DFT results

HSE06 gives Zn4Te3Se (space group I-42m) a calculated band gap of 2.21 eV.

the study of a defect (r2SCAN, against HSE06's band edges, with one trapped carrier's self-interaction removed) gives an interstitial chlorine atom (Cl_i) in ordered ZnSe0.75S0.25 (space group R3m) a defect formation energy at mid-gap under the most favorable growth conditions of 2.88 eV and a midgap interstitial formation energy E_form relative to the elemental phase of 1.66 eV.

r²SCAN gives the (01-18) surface of Zn2In2O5 (space group R3m) (remark: may be polar) a surface energy γ of 0.98 J/m2.

r²SCAN predicts that the (111) surface plane of B1 Cu1 Ir1 (space group Fdd2) has a surface energy γ of 1.93 J/m2.